Crystal  System  Method  Remark  ΔG of the fifth intermediate (adduct) vs. separated reactants at 25 °C [kJ/mol]  Free energy ΔG of the fifth activated complex (3 hydrogen transfers) relative to the separate reactants at 25 °C [kJ/mol]  Free-energy change for forming the sixth intermediate (adduct) from the separated reactants at 25 °C [kJ/mol]  Relative free energy of TS6 (Si-N scission, 25 °C, isolated reactants = 0) [kJ/mol]  ΔG of the product complex vs. separated reactants (25 °C) [kJ/mol]
Si-N bond breaking by acid hydrolysis (H3O⁺ in water, Si3N4 cluster model Si(NH2)2F-NH2)  3 further explicit waters, etchant at 1 mol/L, associative path  r2SCAN-D4/SMD//B3LYP-D4  this method missed its lab check  -59.5  -59.8  -130.3  -94.7  -137.4